DFT-r2SCAN gives single hydrogen atom at an oxygen vacancy site in a-InGaZnO₄ (charge +1, with H bonded to Zn at 1.65 Å, Zn at 1.71 Å, and 2.92 Å from the nearest O) (remark: a learned potential made the glass; this method's wavenumbers just missed their lab check) a highest harmonic wavenumber of H of 1361 1/cm and a Bader charge of the hydrogen atom of -0.40 e.